DFT results

| compound | symmetry | case | method | density of states within about 0.2 eV of the Fermi level [states/eV per atom] | spin polarisation near the Fermi level [%] | largest spin moment on one atom [μB] |
|---|---|---|---|---|---|---|
| Mn2YSi2(100) | I4/mmm | slab thickness = 7.7 Å | hybrid DFT (HSE06) | 0.384 | 21.72 | 3.787 |
| Sn4CoMn(100) | I422 | slab thickness = 9.6 Å | DFT (r2SCAN) | 0.606 | -23.99 | 4.039 |